Calculated properties

We ran DFT-r2SCAN on orthorhombic Er₃B₅O₁₂ in Pmna and found that its nearest-neighbour B–O distance is 1.40 Å and its nearest-neighbour Er–O distance is 2.17 Å. We ran DFT-r2SCAN on trigonal TaTiC in P3m1 and found that its nearest-neighbour Ti–C distance is 2.13 Å and its nearest-neighbour Ta–C distance is 2.18 Å.